LAK + defect scattering theory run on MoSi2 (space group I4/mmm), Al on Mo's site (remark: not checked against measurements; only the initial slope, as a whole at.% may add far less; may not be converged with the cell's size) finished: average residual resistivity per at.% over crystal directions, dilute limit = 234 μΩ cm per at.%
DFT (LDA) run on anatase TiO2 supercell of 8 formula units with 1 Al and 1 Ta substituting for Ti, lowest arrangement found, stress-free, space group P-42m, the ideal anatase cell's axes a ≤ b, single domain at 0 K and fixed strain (remark: the same calculation in r2SCAN+rVV10 missed its lab check) finished: differential permittivity along b averaged over fields from −1 to +1 MV/cm = 40.4, induced dipole moment per unit volume along b in a 1 MV/cm field = 3.49 μC/cm², energy storage density at 1 MV/cm along b = 1.74 J/cm³